Calculated properties

At the r²SCAN level, orthorhombic SnGe2Si2 (Imm2, orthorhombic) (remark: without LO-TO splitting) shows a top optical phonon of 452 cm-1. According to rVV10, LaHAt2 (P63/mmc) (remark: without LO-TO splitting) has a top optical phonon of 815 cm-1. According to GGA-PBEsol, cubic Ba2RuTaO6 (Fm-3m, cubic) (remark: without LO-TO splitting) has a top optical phonon of 785 cm-1. At the GGA-PBEsol level, L21 HfCo2Ga (-3% axial strain along [111] at fixed cross-section) (remark: without LO-TO splitting) shows a top optical phonon of 250 cm-1. At the GGA-PBEsol level, CsLuInF7 (Amm2) (remark: without LO-TO splitting) shows a top optical phonon of 495 cm-1. At the GGA-PBEsol level, Ba2ZnF6 (P-3m1) (remark: without LO-TO splitting) shows a top optical phonon of 445 cm-1. According to GGA-PBEsol, triclinic LiAgIn2Se3Te (P1, triclinic) (remark: without LO-TO splitting) has a top optical phonon of 337 cm-1. According to r²SCAN, CdZn3Te4 (R3m) (+4.5% uniaxial strain along [11-20]) (remark: without LO-TO splitting) has a top optical phonon of 191 cm-1. At the GGA-PBEsol level, tetragonal Cu2InGaTe4 (I-42m, tetragonal) (under biaxial strain of +0.5% in the (001) plane) (remark: without LO-TO splitting) shows a top optical phonon of 211 cm-1. At the r²SCAN level, tetragonal TiAuIn2 (P4/mmm, tetragonal) (-2.4% [001] uniaxial strain) (remark: without LO-TO splitting) shows a top optical phonon of 230 cm-1. At the SevenNet-0 (machine-learned potential) level, L12 Ni3Fe (-3% [110] uniaxial strain) (remark: without LO-TO splitting) shows a top optical phonon of 309 cm-1. At the HSE level, AlB2-type NbB2 (P6/mmm) (-0.8% biaxial strain in the (10-10) plane) (remark: without LO-TO splitting) shows a top optical phonon of 834 cm-1.